{"formula": "hydroxylated (101) face of α-cristobalite SiO2 with 4.9 OH nm⁻² present as single silanols", "case": "band of the O-H stretch of weakly hydrogen-bonded OH bonded to Si (the higher in wavenumber of 2 such; 3 modes per cell) at the reacting site before the step O-H* + Si(nPr)(OMe)3 → O-Si(nPr)(OMe)2* + MeOH, 1.6 nm² supercell", "xc": "rev-vdW-DF2", "mean length of the stretching bonds [Å]": 0.976}